crystal	symmetry	theory	formation enthalpy [eV/atom]
Mg$_5$PbSe$_4$Te$_2$	P3m1	SG4	-0.85
Ag$_3$Cr	I4/mmm	SevenNet-l3i5 (machine-learned potential)	0.24
V2SnPt2Te10	Cm	r²SCAN+D3(BJ)	-0.37
SrLi$_2$AsP	I4mm	SCAN+rVV10	-0.98